one Ir adatom on strained Au(111) (ε_xx = ε_yy = +3%)
functional: r2SCAN+rVV10
remark: functionals disagree on its spin
relative energy of the hcp site with respect to the fcc site: 0.051 eV